Simulation summary

Compound & System & Method & Remark & Result \\
\hline
Ru(tmm)(CO) adsorbed on Ru(10-11) & tmm: trimethylenemethane & r2SCAN+rVV10//rev-vdW-DF2 & the same calculation in rev-vdW-DF2 missed its lab check & formation energy ΔEf with respect to solid ruthenium and gaseous CH4, H2O and H2 3.93 eV \\
SiH3 adsorbed on the Mo(110) surface precovered with 10.7 × 10^14 Si atoms/cm² & 1.12 nm² cell & rev-vdW-DF2 & this method missed its lab check on clean surfaces & ΔE_form (ref. SiH4(g) and H2(g)) -0.79 eV; coverage-induced change in adsorption energy from the clean surface (positive if weaker) 1.33 eV \\
N_O in a-InGaZnO4 (cooling rate 270 K/ps) & at an O site originally bonded to Ga at 1.87 Å, Ga at 1.92 Å, In at 2.18 Å, Zn at 2.22 Å, Fermi level at the conduction band minimum, against ½N2 and ½O2 & hybrid DFT (HSE06) & a learned potential made the glass; not checked against measurements, and a related check on crystals missed; one site in one model; may include the glass's own relaxation & formation energy in charge state +1 5.67 eV; formation energy in charge state -1 3.86 eV \\